First-principles data

With MACE-MPA-0 (machine-learned potential), we obtain for the lanthanum cadmium indium carbide La₆CdInC₂ [P4/mmm, No. 123] a ΔE_f of -0.28 eV atom⁻¹.